DFT results

We ran scalar-relativistic PBE0 on an isolated system of one neutral neon atom and one neutral cobalt atom (lowest-lying state found, measured from the free-atom dissociation limit) (remark: not checked against measurements) and found that its interaction energy (0.15 Å apart) is 9275.0 eV, its interaction energy (0.2 Å apart) is 5263.8 eV, its interaction energy (0.25 Å apart) is 3294.2 eV, its interaction energy (0.3 Å apart) is 2222.0 eV, its interaction energy (0.35 Å apart) is 1524.1 eV and its interaction energy (0.4 Å apart) is 1043.2 eV.
We ran r2SCAN+rVV10 on a 4-atom Cu cluster on Si(100)-(2×1), with one H on each dimer atom (lowest form found, unreacted with the surface) (remark: this method missed its lab check; rests on an intact structure that is metastable against reacting with the surface; the flat form isn't level) and found that its energy per atom relative to the bulk metal is 1.35 eV, its binding energy per atom against free atoms (positive if bound) is 2.78 eV and its energy to split into adsorbed clusters of 2 and 2 atoms is 0.95 eV.
We ran HSE06 on r2SCAN geometries on an O atom (neighbours Zn at 1.88 Å (which has 3 O), Zn at 1.90 Å (4 O), In at 2.07 Å (5 O); H at 2.27 Å; 2.27 Å from the defect) at an O vacancy holding two H (charge +1; as two H on metals; the missing O was bonded to 1 In and 3 Zn; nearest metals Zn at 1.8 Å, Zn at 2.1 Å, In at 2.1 Å, Zn at 2.6 Å and Zn at 3.5 Å) in In-Ga-Zn oxide (amorphous, 1:1:2 metal atomic ratio) (remark: a learned potential made the glass; this form is never the stable one in HSE06) and found that its net s spin on the atom (in its PAW sphere) is 0.002 electrons and its net p spin on the atom (in its PAW sphere) is 0.083 electrons.
When a freestanding (1̄11)-oriented monoclinic HfO₂ (P21/c) thin film with a thickness of 4 cation layers (nothing adsorbed on either face) is calculated with r2SCAN+rVV10 (remark: not checked against measurements), the mean bond length in cation layer 1 (counted from the surface, mean of both faces) is 2.106 Å and the mean bond length in cation layer 2 (counted from the surface, mean of both faces) is 2.124 Å.
When slip by 1/3[-1-123] on (11-22) in InAs [P63mc] (between atomic planes 1.38 Å apart) is calculated with r²SCAN, the slip vector length is 8.293 Å.
We ran r2SCAN+rVV10 on the reaction Mg(en)* + 2 Cl* → Mg vacancy + MgCl2(en)(g) (en = ethylenediamine) at a top Mg atom (originally bonded to 5 Cl) on MgCl2(10-14) (1.56 nm² cell) (remark: not checked against measurements) and found that its desorption energy of the etch product is 3.00 eV.
When Ge–O bond cleavage in Ge(OH)₃-OGe(OH)₃ (a cluster model of GeO₂) by OH⁻ in aqueous solution (3 additional explicit H₂O, etchant at 1 mol L⁻¹, associative reaction path) is calculated with LC-ωPBE-D3(BJ)/SMD//B3LYP-D4 (remark: this method missed its lab check; the change with temperature is unreliable), the log10 of the Eyring rate per bond in s⁻¹ (80 °C, 1 mol/L of etchant) is 6.4.
We ran ωB97M-V//ωB97X-D3(BJ) on the BFCl + H⁺ dissociation channel of isolated BHFCl⁺ (remark: not checked against measurements) and found that its dissociation energy at 0 K is 6.11 eV.
When ZrO₂ (polar orthorhombic Pca2₁) doped with Ca on 3.12% of the cation sublattice and charge-balanced by vacancies on 1.56% of O sites ((111) film, -3% biaxial strain, Zr₃₁CaO₆₃ SQS cell, single domain, axis 1 = long axis, axis 3 ∥ P (fluorite reference)) is calculated with GGA-PBEsol (remark: not checked against measurements), the elastic constant C44 is 78 GPa, the elastic constant C55 is 78 GPa and the elastic constant C66 is 111 GPa.
We ran ωB97X-D3(BJ) on gaseous InH2(SiMe3)⁺ (doublet, in loosely held pieces, cation of: dihydrido(trimethylsilyl)indium) and found that its zero-point energy is 3.361 eV.
We ran scalar-relativistic PBE0 on an isolated system of one neutral calcium atom and one neutral titanium atom (lowest-lying state found, measured from the free-atom dissociation limit) (remark: not checked against measurements) and found that its interaction energy (1.1 Å apart) is 52.42 eV, its interaction energy (1.2 Å apart) is 35.02 eV, its interaction energy (1.3 Å apart) is 23.35 eV, its interaction energy (1.4 Å apart) is 15.47 eV, its interaction energy (1.5 Å apart) is 10.21 eV and its interaction energy (1.6 Å apart) is 6.805 eV.
We ran LC-ωPBE-D3(BJ)/SMD//B3LYP-D4 on Ge–Ge bond scission by NH₂O⁻ in water for the germanium model cluster Ge(GeH₃)(OH)₂–GeH₃ (3 additional explicit H₂O, etchant at 1 mol L⁻¹, associative reaction path) (remark: this method missed its lab check; ωB97M-V's barriers for Ge and SiGe are far above those from measured etch rates) and found that its Gibbs energy barrier at 25 °C (largest rise from the reactants or any minimum reached first) is 82.1 kJ/mol and its log10 of the Eyring rate per bond in s⁻¹ (25 °C, 1 mol/L of etchant) is -1.6.
We ran r²SCAN on interstitial S in α-Al2O3 [R-3c] (in the lowest form on its migration path) (remark: a rival form or path lies close; not checked against measurements) and found that its relaxation volume (charge +2, Fermi level at the valence band top) is 20.6 Å³ and its relaxation volume (charge +2, Fermi level at the conduction band bottom) is 36.5 Å³.
We ran HSE06 on a P_{Si} center in β-silicon nitride [No. 176] (N↑ − N↓ equivalent to 1 μB at q = -2 and 0 μB at q = -3) (remark: it has rearranged away from the named sites; one charge is never the lowest (negative U); such energies were too low in their lab check) and found that its vertical photoionization energy (electron release from charge -3) is 2.43 eV and its vertical emission energy if radiative (hole capture at charge -3) is 3.34 eV.
When the aqueous cleavage of the Ge-H bond of GeH(GeH3)2-H (a cluster model of germanium) by NH3 (3 further explicit waters, etchant at 1 mol/L, direct path with no adduct) is calculated with ωB97M-V/C-PCM//B3LYP-D4 (remark: this method missed its lab check; the change with temperature is unreliable; ωB97M-V's barriers for Ge and SiGe are far above those from measured etch rates), the log10 of the Eyring rate per bond in s⁻¹ (80 °C, 1 mol/L of etchant) is -17.2.
When the reaction RhCl(PF3)* → RhCl* + PF3* on Rh(211) is calculated with RPBE//rev-vdW-DF2, the activation barrier from the adsorbed reactant is 0.46 eV.
We ran r²SCAN on an O atom (bonded to 1 Ga and 2 Zn; 3.91 Å from the defect) at interstitial H (charge +1; as a hydroxyl; nearest metals Ga at 2.4 Å, Zn at 2.6 Å, Zn at 2.7 Å, Zn at 2.8 Å and Ga at 3.2 Å) in In-Ga-Zn oxide (amorphous, 1:3:6 metal atomic ratio) (remark: such values missed their lab check; a learned potential made the glass) and found that its quadrupole coupling C_Q of ¹⁷O is 5.42 MHz and its field-gradient asymmetry η is 0.78.
We ran r2SCAN+rVV10 on a single Au atom adsorbed on Al(111) (remark: this method missed its lab check on barriers) and found that its hopping diffusion barrier in the easiest direction is 0.134 eV and its barrier for exchange with a surface atom is 0.622 eV.
When thermal ALD of RuSi on Ru/Si-terminated CsCl-type RuSi(110) from Ru3(CO)12, then SiH4, then H2 (doses: 10 Pa for 2 s then 100 Pa for 10 s then 100 Pa for 10 s, with 5 s purges) is calculated with a mean-field microkinetic model on optB88-vdW//rev-vdW-DF2 (worse than guessing on published processes) (remark: this model missed its lab check; growth from the precursor alone may be false; the model has no sink for the precursor's carbon, so any that stays limits growth; unlimited, CVD-like growth from an endless supply of gas, off the film's composition, with solid C favoured), the net Ru growth per cycle (200 °C) is 650 atoms/nm², the net Si growth per cycle (200 °C) is 970 atoms/nm², the net Ru growth per cycle (400 °C) is 140000 atoms/nm² and the net Si growth per cycle (400 °C) is 210000 atoms/nm².
We ran HSE06 + transition-state theory with a kT/h prefactor on an O vacancy near the interface of SiO2 on the polar faces of 4H-SiC (5.2 Å into the amorphous SiO2 from interface 1, the Si face, (0001), of 4H-SiC against SiO2, total charge 0, reaction: Si-Si + H2 → Si-H + H-Si) (remark: one path at one site in one model; not checked against measurements) and found that its log10 of the zero-point-corrected forward rate per second (at 125 °C) is -13.2, its log10 of the zero-point-corrected forward rate per second (at 400 °C) is -2.3, its log10 of the zero-point-corrected reverse rate per second (at 125 °C) is -28.2 and its log10 of the zero-point-corrected reverse rate per second (at 400 °C) is -11.2.
When H₃O⁺-promoted Si–N hydrolysis of the hydrogen-rich nitride or polysilazane cluster model SiH(NH₂)₂-NHSiH₃ in water (3 additional explicit H₂O, etchant at 1 mol L⁻¹, associative reaction path) is calculated with PBE0-D3(BJ)/SMD//B3LYP-D4 (remark: this method missed its lab check; in ωB97M-V/SMD it lies below a neighboring minimum, so is no barrier from that side), the Gibbs energy of the second transition state relative to the separated reactants (H transfer, 25 °C) is -23.8 kJ/mol and the Gibbs energy of the third transition state relative to the separated reactants (2 H transfers, 25 °C) is -19.1 kJ/mol.
When the reaction [C6H6N]* + MoO2Cl2 → Cl* + [C6H6N]MoO2Cl at a full inhibitor layer of aniline (bound by aniline → C6H6N* + ½ H2; 4.5 per nm²) on clean TiN(100) surface (1.78 nm² surface unit cell, gas-phase pressure of 10 Pa) is calculated with transition-state theory on optB88-vdW//r2SCAN+rVV10 (remark: not checked against measurements; from a constrained structure, not a true saddle; its electronic state is in doubt; the top may be a constrained point on the way into the layer; with estimated vibrations), the log10 of the rate constant of the reaction from the adsorbed state in s⁻¹ (400 °C) is -0.1.
When N on Ge's site in diamond-cubic Ge [Fd-3m] (charge -1, no free-carrier scattering, 1e20 defects/cm³) is calculated with r2SCAN + T-matrix and Boltzmann transport (remark: this method missed its lab check on dopants that give free carriers; sensitive to a small gap between the defect's levels), the mean phonon-defect scattering rate (0.5 THz) is 0.058 ns⁻¹, the mean phonon-defect scattering rate (1 THz) is 1.0 ns⁻¹, the mean phonon-defect scattering rate (1.5 THz) is 5.9 ns⁻¹, the mean phonon-defect scattering rate (2 THz) is 23 ns⁻¹, the mean phonon-defect scattering rate (3 THz) is 37 ns⁻¹ and the mean phonon-defect scattering rate (4 THz) is 12 ns⁻¹.
We ran HSE06 ΔSCF on r2SCAN geometries on an In atom (with a share of the trapped electrons; neighbours O at 2.14, 2.16, 2.18, 2.33 and 2.41 Å; nearest metal In at 2.97 Å; 2.78 Å from the defect) at interstitial H (charge -1; as a hydroxyl; nearest metals Zn at 2.5 Å, In at 2.8 Å, Ga at 2.9 Å, In at 2.9 Å and Ga at 3.5 Å) in amorphous InGaZnO4 of low density (4.75 g/cm³) (remark: not checked against measurements; a learned potential made the glass; it may ionize in a larger cell; metals trap two of the electrons, and in HSE06 such forms are almost never as stable as charge +1; includes a lasting rearrangement of the glass; without the cell's charged background, about 0.2 eV higher per unit of positive charge) and found that its core-level In 3d binding-energy shift (relative to its element's mean in the defect-free film) is -0.61 eV.